Computed values

Within DFT-PBEsol, Mg3Zn3S2Se4 (space group P-4m2) (1 + 1 superlattice) is found to have a conduction-band effective mass of 0.16 mₑ.

Within Stillinger-Weber (force field), CdHgSSe (space group P222) (2 + 2 superlattice) is found to have an average volume per atom of 26.4 A^3/atom.

An ultrathin sheet of Sb2SeTe2 (two layers, parallel, Te over Te) was studied in PBE+D3 (remark: doubtful), where its IP equals 5.26 eV.

Within DFT-PBE, MnCoAs (space group F-43m) is found to have a D(E) averaged from about 0.4 eV below to about 0.4 eV above EF of 0.567 states/eV per atom, a degree of spin polarisation around EF of 93.28 % and a maximum local spin moment of 3.009 μ_B.